Simulation summary

Q: What does r2SCAN meta-GGA give for V₂AuGa (#129)?
A: The Vzz at the Ga nucleus is -1.68 ×10²¹ V/m², the η of the EFG at Ga is 0.00, the abs(CQ) for Ga is 6.95 MHz and the highest zero-field quadrupole resonance frequency of the Ga nuclei is 3.48 MHz.

Task: estimate the r²SCAN+rVV10 result for Y4SiI5 (C2/m).
Answer: reflection dip wavelength λ_dip 410 nm and reflectivity at the bottom of the spectral dip 17 %